Co(iPr-dad) adsorbed on Si-terminated CoSi2(111) (iPr-dad: 1,4-diisopropyl-1,4-diazabutadiene) was studied in rev-vdW-DF2, where its net Bader charge of the adsorbate equals -1.14 e, its work function change upon adsorption at one adsorbate per 1.49 nm² equals -0.93 eV and its highest harmonic vibrational frequency of the adsorbate equals 3081 cm^-1.
Within r²SCAN+rVV10//rev-vdW-DF2, SiICH3(ads) → SiCH3(ads) + I(ads) on TiSi(210) (Si termination, b < c < a setting) (remark: the same calculation in rev-vdW-DF2 missed its lab check; the top lies below the separated reactants or products) is found to have a forward barrier E$_{a}$,fwd, referenced to the adsorbed reactant of 0.18 eV.
Within DFT (PBEsol), Pca2₁ HfO$_{2}$ with 18.8% Lu on cation sites, compensated by vacancies on 4.69% of O sites (stress-free, one quasi-random Hf26Lu6O61 cell, single domain, axis 1 the long one and 3 along the polarization as counted from fluorite) (remark: not checked against measurements; the polar phase is strongly distorted; a more distorted form of the stress-free polar phase is lower) is found to have a piezoelectric coefficient e$_{33}$ of 0.19 C m⁻², a piezoelectric coefficient e$_{31}$ of 0.94 C m⁻², a piezoelectric coefficient e$_{32}$ of -0.07 C m⁻², a piezoelectric coefficient e$_{15}$ of 0.36 C m⁻² and a piezoelectric coefficient e$_{24}$ of 0.87 C m⁻².
Within transition-state theory on r²SCAN+rVV10, tricarbonyl(trimethylenemethane)ruthenium adsorbed on a full inhibitor layer of acetylacetone (enol) (bound by Hacac + OH* → C5H7O2* + H2O; 2.0 per nm²), less one molecule per cell, on a-TiO$_{2}$ with a surface OH coverage of 4.1 per nm² (1.46 nm² cell) (remark: not checked against measurements; one patch of a glass that a learned potential made; with estimated vibrations) is found to have an Arrhenius desorption activation energy of the intact molecule at 250 °C of 0.67 eV, a base-10 logarithm of the Arrhenius A factor for non-dissociative desorption in s⁻¹ at 250 °C of 17.6, a log10 k$_{des}$ (k$_{des}$ in s⁻¹) for desorption of the intact molecule at 150 °C of 9.5, a log10 k$_{des}$ (k$_{des}$ in s⁻¹) for desorption of the intact molecule at 250 °C of 11.1 and a log10 k$_{des}$ (k$_{des}$ in s⁻¹) for desorption of the intact molecule at 350 °C of 12.1.
the gas-phase ion-pair formation e⁻ + BMe(NEtMe) → B(NEtMe)⁺ + CH3⁻ + e⁻ was studied in ωB97M-V//ωB97X-D3(BJ) (remark: not checked against measurements), where its 0 K thermochemical threshold energy equals 10.88 eV.
Within r²SCAN+rVV10, pseudomorphic Mo on clean Ti-terminated TiN(111) (1 monolayer) (remark: the slab's magnetism may be an artefact) is found to have a Φ of 4.73 eV, a shortest distance between the first layer and substrate Ti atoms of 2.65 Å, a Bader partial charge per atom in the first layer of -0.54 e, a magnitude of the Hirshfeld spin moment per top-layer atom of 0.00 μ_B and an ε$_{d}$ − E$_{F}$ (top layer) of 0.19 eV.
amorphous InGaZnO$_{4}$ containing an Cl_i defect (at a site where it rests at charge -1 as a chloride ion, with Cl bonded to In at 2.64 Å, Zn at 2.64 Å, Fermi level at the conduction band minimum, against ½Cl2) was studied in DFT (r2SCAN) (remark: a learned potential made the glass; not checked against measurements; one site in one model), where its formation energy in charge state -1 equals -1.65 eV.
Within DFT (r2SCAN), an O atom (neighbours Ga at 1.88 Å (which has 4 O), Zn at 1.94 Å (4 O), In at 2.13 Å (5 O), In at 2.39 Å (6 O)) in non-crystalline In–Ga–Zn oxide with [In]:[Ga]:[Zn] = 3:1:2 (defect-free, quenched sample 5) (remark: not checked against measurements; a learned potential made the glass) is found to have an initial-state O 1s core-level binding energy shift relative to the O average in the defect-free film of 0.09 eV.